| crystal | space group | case | method | result |
|---|---|---|---|---|
| KCrS2O8 | P-3 | - | PBEsol+U+SOC | highest spin moment of any atom 2.930 Bohr magnetons; maximum magnitude of the site-projected orbital moment 0.038 Bohr magnetons |
| RbLiRhF6 | P312 | - | DFT-LDA | highest spin moment of any atom 0.677 Bohr magnetons |
| Li3CeSb2 | P-3m1 | +1.2% shear strain between [11-20] and [1-100] | r²SCAN+SOC | highest spin moment of any atom 0.992 Bohr magnetons; maximum magnitude of the site-projected orbital moment 0.206 Bohr magnetons |
| NiTa2Br12 | P-1 | - | DFT (PBEsol) | highest spin moment of any atom 1.302 Bohr magnetons |
| CeIr3B | Pm-3m | -2.4% biaxial strain parallel to (001), zero out-of-plane strain | DFT (PBEsol) | highest spin moment of any atom 0.095 Bohr magnetons; E_strain 32.81 meV per atom; mean biaxial stress (tension positive) -15.36 GPa |
| RbLiIrF6 | P312 | - | HSE06 hybrid DFT | highest spin moment of any atom 0.760 Bohr magnetons |
| TlNiGaF6 | P312 | - | PBEsol+SOC | highest spin moment of any atom 1.663 Bohr magnetons; maximum magnitude of the site-projected orbital moment 0.166 Bohr magnetons |
| NpOI | P4/nmm | - | HSE06+D3(BJ) | highest spin moment of any atom 3.387 Bohr magnetons |